Formula  Case  Theory  Remark  Nuclear quadrupole coupling constant C_Q of ¹⁷O [MHz]  Asymmetry ηQ of the quadrupole coupling tensor
am-InGaZnO₄  O atom (bonded to 1 In, 1 Ga and 2 Zn; 2.87 Å from the defect) at an O vacancy (charge +2; the missing O was bonded to 1 In, 1 Ga and 2 Zn; nearest metals Zn at 2.2 Å, Zn at 2.4 Å, In at 2.4 Å, Ga at 3.0 Å and In at 3.6 Å)  DFT-r2SCAN  such values missed their lab check; a learned potential made the glass; includes a lasting rearrangement of the glass  2.59  0.71